formula; space group; theory; result
SrPdAl4; Pmma; r2SCAN; "quadrupole coupling size (Pd) 61.6 MHz; highest NQR line (Pd) 17.7 MHz"
Ba3Zn2Sb2As2; C2/m; r2SCAN+rVV10; "absorption of a small sphere in water (400 to 700 nm) 8.0 μm²/μm³; absorption of a small sphere in water (700 to 1350 nm) 1.5 μm²/μm³"
Ba4CdRu3O12; C2/m; r2SCAN; "hole mass (along c) 4.7 m_e; hole mass (along b) 16 m_e"
La3IrAl3Sn2; P-62m; r2SCAN; mean interband ε2 from 800 to 2500 nm 17
Fe2Co2Ni; I4/mmm; r2SCAN; "magnetisation 2.15 T; spin polarisation at Fermi level -58 %"
Hf3Cu2Al3; Cmcm; r2SCAN; "colour CIELAB (L*) 75; colour CIELAB (a*) 0.00; colour CIELAB (b*) 12; colour CIELAB (C*) 12"
Zr2N2S; P6_3/mmc; r2SCAN; "field gradient Vzz (Zr) 4.31 ×10²¹ V/m²; field gradient's asymmetry (Zr) 0.00; quadrupole coupling size (Zr) 18.4 MHz; highest NQR line (Zr) 5.51 MHz; field gradient Vzz (N) -0.51 ×10²¹ V/m²; field gradient's asymmetry (N) 0.00"
Hf2CoNi; Amm2; r2SCAN; computed band gap with spin-orbit coupling 0.00 eV
Sc2InIO8; Cmmm; r2SCAN; "computed least direct gap 2.29 eV; computed band gap with spin-orbit coupling 2.30 eV"
NaPaOS2; Cmcm; r2SCAN; "mean Bader basin volume (Na) 9.6 Å³; mean Bader basin volume (Pa) 17.4 Å³; mean Bader basin volume (O) 16.4 Å³; mean Bader basin volume (S) 28.2 Å³"
Li4PbPdO6; C2; r2SCAN shifted to the HSE06 gap; "refractive index at 589 nm (nearly perpendicular to the ab plane) 2.24; refractive index at 589 nm (at 3° from a) 2.34; refractive index at 589 nm (along b) 2.37"
Li2EuGeSe4; I-42m; r2SCAN; "electron density of states mass 0.50 m_e; effective density of conduction states at 300 K 8.9e+18 per cm³; distance to the next conduction band of its spin 1.07 eV; hole density of states mass 33 m_e; effective density of valence states at 300 K 4.8e+21 per cm³; distance to the next valence band of its spin 0.00 eV"